Computed values

vdW-DF-C09 run on Al7 As1 P2 Sb4 (No. 160) (remark: doubtful: it includes the strain energy of another functional's geometry) finished: formation energy = -0.26 eV atom⁻¹
hybrid DFT (HSE06) run on LaPtNiZn (R3m) finished: D(E) averaged from about 0.2 eV below to about 0.2 eV above EF = 0.378 states/eV per atom, Fermi velocity averaged over the Fermi surface = 5.211 10⁵ m/s
hybrid DFT (HSE06) run on As1 Ga2 In2 P2 Sb1 (No. 6), external pressure of 2 GPa finished: theoretical band-gap energy = 0.78 eV
SCAN+rVV10 run on Cd1 S3 Se1 Zn3 (No. 160) finished: theoretical lowest direct bandgap = 1.639 eV
hybrid DFT (HSE06) run on Pd2 Sc1 Zn1 (No. 123) finished: formation energy = -0.86 eV atom⁻¹
hybrid DFT (HSE06) run on Cd2 Ti1 (No. 191) finished: D(E) averaged from about 0.2 eV below to about 0.2 eV above EF = 0.776 states/eV per atom, electron spin polarization in an energy window around EF = 50.03 %, C11 = -1269 GPa, C12 = 1491 GPa, C13 = 24.16 GPa, C33 = 159.9 GPa
sX-LDA run on PbSe2 (I4/mcm), -1.5% uniaxial strain along [100] finished: average volume per atom = 25.9 Å^3/atom
DFT (PBEsol) run on ordered Hf0.5Zr0.5O2 (No. 115), +4.5% [001]/[110] shear strain (remark: without LO-TO splitting) finished: highest-frequency Γ mode without LO–TO splitting = 658 1/cm
MS1 run on Li2CdSiS3Te (Cm) finished: reciprocal of the direction-averaged inverse hole effective mass = 1.078 mₑ
hybrid DFT (HSE06) run on Ca1 Cs2 F2 H2 (No. 139), external pressure of 4 GPa finished: theoretical lowest direct bandgap = 4.576 eV
DFT-LDA run on Cs5F4Cl (C2/m), +1.12% shear strain between [100] and [010] finished: energy relative to the unstrained structure = 0.262 meV atom⁻¹, σ_shear = 0.286 GPa
DFT (r2SCAN) run on Ca2 Co1 Ni2 (No. 12) (remark: not the ground state) finished: longitudinal sound velocity vl (polycrystalline) = 4.918 km s⁻¹, aggregate shear-wave velocity VS = 2.666 km s⁻¹, Debye temperature from elastic constants = 336.0 K
DFT (r2SCAN) run on Au3 Pt2 (No. 166) finished: a-axis length = 2.840 Å, c-axis lattice parameter = 35.46 Å, density ρ = 19.73 g/cm³, average nearest-neighbor distance = 2.840 Å, shortest Au–neighbor distance in the first coordination shell = 2.840 Å, d_max from Au to its first coordination shell = 2.925 Å
hybrid DFT (HSE06) run on Cs3 F1 O4 Te1 (No. 215) finished: average volume per atom = 26.8 Å^3/atom
PBEsol+DMFT run on Co1 Cs2 Pd2 S4 (No. 69) finished: highest long-lived on-site d-electron moment in the paramagnetic (PM) phase = 1.123 μ_B, largest unscreened (instantaneous) d-shell local moment = 1.532 μ_B
MACE-MPA-0 (machine-learned potential) run on Co1 Si1 Zn1 (No. 11) (remark: without LO-TO splitting) finished: highest-frequency Γ mode without LO–TO splitting = 408 1/cm
PET-OMat-S (machine-learned potential) run on As1 Ga4 N1 P2 (No. 121) finished: formation energy = -0.33 eV atom⁻¹
DFT (PBEsol) run on N2 Nb1 Y1 (No. 166) finished: Debye temperature from elastic constants = 659.7 K
DFT (PBEsol) run on As2 Cs1 Mg2 Na1 (No. 99) (remark: doubtful) finished: ε(0) = 14.1
hybrid DFT (HSE06) run on As3 Hf1 Y2 (No. 164) finished: bulk modulus = 98 GPa
DSH run on Ga3ScO6 (R-3) finished: theoretical lowest direct bandgap = 5.702 eV
BEEF-vdW run on Au2 Lu1 Rh1 (No. 123), cell parameters taken from ScRhAu2 finished: theoretical band-gap energy = 0.00 eV
r2SCAN+D3(BJ) run on ordered Hf0.5Ti0.5Se2 (No. 10), +2% biaxial strain parallel to (100) (remark: doubtful: the gap is so narrow that the bands may be crossed or inverted) finished: theoretical band-gap energy = 0.14 eV
vdW-DF-C09 run on Ge3 Ir1 La1 (No. 107) finished: average volume per atom = 19.9 Å^3/atom